Computed values

formula & symmetry & functional & result \\
\hline
RuIr$_{2}$ & P-3m1 & DFT-r2SCAN & elastic stiffness C11 726 GPa; elastic stiffness C12 208 GPa; elastic stiffness C13 170 GPa; elastic stiffness C33 742 GPa; elastic stiffness C44 214 GPa; elastic stiffness C14 -43.7 GPa \\
VFeRuGe & F-43m & DFT-r2SCAN & elastic stiffness C11 273 GPa; elastic stiffness C12 181 GPa; elastic stiffness C44 107 GPa \\
TiPt$_{3}$Zn$_{2}$ & P4/mmm & DFT-r2SCAN & elastic stiffness C11 328 GPa; elastic stiffness C12 113 GPa; elastic stiffness C13 164 GPa; elastic stiffness C33 254 GPa; elastic stiffness C44 97.7 GPa; elastic stiffness C66 64.2 GPa \\
Sr$_{2}$NiGe$_{3}$ & Pmm2 & DFT-r2SCAN & elastic stiffness C11 113 GPa; elastic stiffness C12 23.9 GPa; elastic stiffness C13 59.3 GPa; elastic stiffness C22 98.4 GPa; elastic stiffness C23 16.1 GPa; elastic stiffness C33 138 GPa \\
C$_{24}$H$_{32}$CdN$_{4}$O$_{14}$S$_{2}$ & P-1 & r2SCAN+rVV10 & elastic stiffness C24 -19.6 GPa; elastic stiffness C25 7.3 GPa; elastic stiffness C26 -17.9 GPa; elastic stiffness C34 -7.2 GPa; elastic stiffness C35 3.4 GPa; elastic stiffness C36 -4.6 GPa \\
Y$_{2}$Co$_{3}$Ga$_{9}$ & Cmcm & DFT-r2SCAN & elastic stiffness C11 233 GPa; elastic stiffness C12 94.7 GPa; elastic stiffness C13 55.3 GPa; elastic stiffness C22 232 GPa; elastic stiffness C23 64.2 GPa; elastic stiffness C33 206 GPa \\
C6H4LiNO3 & C2/c & r2SCAN+rVV10 & elastic stiffness C44 -0.1 GPa; elastic stiffness C55 13.1 GPa; elastic stiffness C66 5.7 GPa; elastic stiffness C15 -11.5 GPa; elastic stiffness C25 -0.8 GPa; elastic stiffness C35 -9.1 GPa \\
C25H24AgN8O3P & P1 & r2SCAN+rVV10 & elastic stiffness C45 -0.4 GPa; elastic stiffness C46 1.1 GPa; elastic stiffness C56 0.0 GPa \\